First-principles data

DFT-r2SCAN run on O-site H (H_O) in a low-density amorphous InGaZnO4 model (4.75 g/cm³), total charge -1, r(H–Zn) = 1.77 Å, r(H–In) = 1.91 Å, r(H···O) = 2.80 Å to the nearest O (remark: a learned potential made the glass; this method's wavenumbers just missed their lab check) finished: highest harmonic wavenumber of H = 1315 cm^-1, Bader net charge on hydrogen = -0.46 e
DFT-r2SCAN run on H-occupied O vacancy in amorphous Ga-Zn oxide with Ga:Zn = 1:1, total charge +1, r(H–Ga) = 1.63 Å, r(H–Zn) = 1.90 Å, r(H···O) = 2.84 Å to the nearest O (remark: a learned potential made the glass; this method's wavenumbers just missed their lab check) finished: highest harmonic wavenumber of H = 1607 cm^-1, Bader net charge on hydrogen = -0.44 e
DFT-r2SCAN run on an O vacancy holding one H in amorphous In-Ga-Zn oxide (In:Ga:Zn = 2:1:2), charge -1, with H bonded to Ga at 1.68 Å, Zn at 1.88 Å, In at 2.42 Å, and 2.77 Å from the nearest O (remark: a learned potential made the glass; this method's wavenumbers just missed their lab check) finished: highest harmonic wavenumber of H = 1356 cm^-1, Bader net charge on hydrogen = -0.47 e
DFT-r2SCAN run on substitutional hydrogen on an oxygen site, H_O, in amorphous indium gallium zinc oxide (In:Ga:Zn = 1:1:4), total charge +1, r(H–Ga) = 1.68 Å, r(H–Zn) = 1.73 Å, r(H···O) = 2.79 Å to the nearest O (remark: a learned potential made the glass; this method's wavenumbers just missed their lab check) finished: highest harmonic wavenumber of H = 1523 cm^-1, Bader net charge on hydrogen = -0.44 e
DFT-r2SCAN run on H-occupied O vacancy in amorphous Ga-Zn oxide with Ga:Zn = 1:2, total charge +1, r(H–Ga) = 1.62 Å, r(H–Zn) = 1.73 Å, r(H···O) = 2.72 Å to the nearest O (remark: a learned potential made the glass; this method's wavenumbers just missed their lab check) finished: highest harmonic wavenumber of H = 1725 cm^-1, Bader net charge on hydrogen = -0.43 e
DFT-r2SCAN run on H-occupied O vacancy in amorphous In-Ga oxide with In:Ga = 1:5, charge: -1, H–Ga bonds: 1.54 Å and 2.02 Å, nearest O to H: 2.39 Å (remark: a learned potential made the glass; this method's wavenumbers just missed their lab check) finished: highest harmonic wavenumber of H = 1984 cm^-1, Bader net charge on hydrogen = -0.44 e
DFT-r2SCAN run on interstitial H in amorphous In-Ga-O with an In/Ga atomic ratio of 2/1, charge: -1, H–In bonds: 1.79 Å and 2.27 Å, nearest O to H: 2.51 Å (remark: a learned potential made the glass; this method's wavenumbers just missed their lab check) finished: highest harmonic wavenumber of H = 1571 cm^-1, Bader net charge on hydrogen = -0.42 e
DFT-r2SCAN run on substitutional hydrogen on an oxygen site, H_O, in amorphous indium gallium zinc oxide (In:Ga:Zn = 5:1:6), total charge +1, r(H–Zn) = 1.74 Å, r(H–In) = 2.00 Å, r(H···O) = 2.73 Å to the nearest O (remark: a learned potential made the glass; this method's wavenumbers just missed their lab check) finished: highest harmonic wavenumber of H = 1173 cm^-1, Bader net charge on hydrogen = -0.47 e
DFT-r2SCAN run on H-occupied O vacancy in amorphous In-Zn oxide with In:Zn = 5:1, charge: +1, H–In bonds: 1.88 Å and 1.94 Å, nearest O to H: 2.64 Å (remark: a learned potential made the glass; this method's wavenumbers just missed their lab check) finished: highest harmonic wavenumber of H = 1528 cm^-1, Bader net charge on hydrogen = -0.48 e
DFT-r2SCAN run on an O vacancy holding one H in amorphous In-Ga oxide (In:Ga = 1:1), charge +1, with H bonded to In at 1.85 Å, Ga at 2.07 Å, and 2.63 Å from the nearest O (remark: a learned potential made the glass; this method's wavenumbers just missed their lab check) finished: highest harmonic wavenumber of H = 1328 cm^-1, Bader net charge on hydrogen = -0.46 e
DFT-r2SCAN run on substitutional hydrogen on an oxygen site, H_O, in amorphous indium gallium zinc oxide (In:Ga:Zn = 2:3:1), total charge -1, r(H–Ga) = 1.61 Å, r(H–In) = 2.14 Å, r(H···O) = 2.45 Å to the nearest O (remark: a learned potential made the glass; this method's wavenumbers just missed their lab check) finished: highest harmonic wavenumber of H = 1701 cm^-1, Bader net charge on hydrogen = -0.45 e
DFT-r2SCAN run on interstitial hydrogen in amorphous indium gallium zinc oxide (In:Ga:Zn = 1:2:1), total charge -1, r(H–Zn) = 1.67 Å, r(H–Ga) = 1.86 Å, r(H···O) = 2.45 Å to the nearest O (remark: a learned potential made the glass; this method's wavenumbers just missed their lab check) finished: highest harmonic wavenumber of H = 1497 cm^-1, Bader net charge on hydrogen = -0.49 e
DFT-r2SCAN run on H-occupied O vacancy in amorphous In-Zn oxide with In:Zn = 2:1, defect charge +1, H lying 2.60 Å from the closest O and bound to Zn at 1.93 Å and to In at 1.97 and 2.04 Å (remark: a learned potential made the glass; this method's wavenumbers just missed their lab check) finished: highest harmonic wavenumber of H = 1241 cm^-1, Bader net charge on hydrogen = -0.49 e
DFT-r2SCAN run on interstitial hydrogen in amorphous indium tin zinc oxide (In:Sn:Zn = 3:1:2), total charge -1, r(H–Sn) = 1.74 Å, r(H–In) = 2.10 Å, r(H···O) = 2.42 Å to the nearest O (remark: a learned potential made the glass; this method's wavenumbers just missed their lab check) finished: highest harmonic wavenumber of H = 1874 cm^-1, Bader net charge on hydrogen = -0.43 e
DFT-r2SCAN run on interstitial H in amorphous In-Ga-O with an In/Ga atomic ratio of 3/1, charge: -1, H–In bonds: 1.84 Å and 2.31 Å, nearest O to H: 2.32 Å (remark: a learned potential made the glass; this method's wavenumbers just missed their lab check) finished: highest harmonic wavenumber of H = 1339 cm^-1, Bader net charge on hydrogen = -0.43 e
DFT-r2SCAN run on interstitial hydrogen in amorphous indium gallium zinc oxide (In:Ga:Zn = 1:1:2), total charge -1, r(H–Zn) = 1.67 Å, r(H–In) = 1.90 Å, r(H···O) = 2.37 Å to the nearest O (remark: a learned potential made the glass; this method's wavenumbers just missed their lab check) finished: highest harmonic wavenumber of H = 1732 cm^-1, Bader net charge on hydrogen = -0.46 e
DFT-r2SCAN run on substitutional hydrogen on an oxygen site, H_O, in amorphous indium gallium zinc oxide (In:Ga:Zn = 10:1:1), charge: +1, H–In bonds: 1.85 Å and 2.08 Å, nearest O to H: 2.56 Å (remark: a learned potential made the glass; this method's wavenumbers just missed their lab check) finished: highest harmonic wavenumber of H = 1432 cm^-1, Bader net charge on hydrogen = -0.47 e
DFT-r2SCAN run on H-occupied O vacancy in amorphous In-Si oxide with In:Si = 14:1, q = +1, d(H–In) = 1.88, 2.00, 2.29 Å, shortest d(H–O) = 2.46 Å (remark: a learned potential made the glass; this method's wavenumbers just missed their lab check) finished: highest harmonic wavenumber of H = 1434 cm^-1, Bader net charge on hydrogen = -0.47 e
DFT-r2SCAN run on O vacancy filled by one H in amorphous In2O3, charge: +1, H–In bonds: 1.94 Å and 2.03 Å, nearest O to H: 2.48 Å (remark: a learned potential made the glass; this method's wavenumbers just missed their lab check) finished: highest harmonic wavenumber of H = 1323 cm^-1, Bader net charge on hydrogen = -0.49 e
DFT-r2SCAN run on interstitial H in amorphous In-Zn-O with an In/Zn atomic ratio of 1/1, charge -1, with H bonded to In at 1.88 Å, Zn at 1.99 Å, In at 2.16 Å, and 2.54 Å from the nearest O (remark: a learned potential made the glass; this method's wavenumbers just missed their lab check) finished: highest harmonic wavenumber of H = 1341 cm^-1, Bader net charge on hydrogen = -0.46 e
DFT-r2SCAN run on substitutional hydrogen on an oxygen site, H_O, in amorphous indium gallium zinc oxide (In:Ga:Zn = 2:1:3), total charge -1, r(H–In) = 1.79 Å, r(H–Zn) = 1.84 Å, r(H···O) = 2.52 Å to the nearest O (remark: a learned potential made the glass; this method's wavenumbers just missed their lab check) finished: highest harmonic wavenumber of H = 1635 cm^-1, Bader net charge on hydrogen = -0.45 e
DFT-r2SCAN run on substitutional hydrogen on an oxygen site, H_O, in amorphous indium gallium zinc oxide (In:Ga:Zn = 1:4:1), total charge -1, r(H–Zn) = 1.72 Å, r(H–Ga) = 1.82 Å, r(H···O) = 2.52 Å to the nearest O (remark: a learned potential made the glass; this method's wavenumbers just missed their lab check) finished: highest harmonic wavenumber of H = 1294 cm^-1, Bader net charge on hydrogen = -0.47 e
DFT-r2SCAN run on interstitial H in amorphous In-W-O with an In/W atomic ratio of 5/1, charge: -1, H–In bonds: 1.83 Å and 2.26 Å, nearest O to H: 2.69 Å (remark: a learned potential made the glass; this method's wavenumbers just missed their lab check) finished: highest harmonic wavenumber of H = 1406 cm^-1, Bader net charge on hydrogen = -0.44 e
DFT-r2SCAN run on interstitial hydrogen in amorphous indium gallium zinc oxide (In:Ga:Zn = 3:1:2), total charge -1, r(H–Zn) = 1.78 Å, r(H–In) = 1.81 Å, r(H···O) = 2.22 Å to the nearest O (remark: a learned potential made the glass; this method's wavenumbers just missed their lab check) finished: highest harmonic wavenumber of H = 1628 cm^-1, Bader net charge on hydrogen = -0.44 e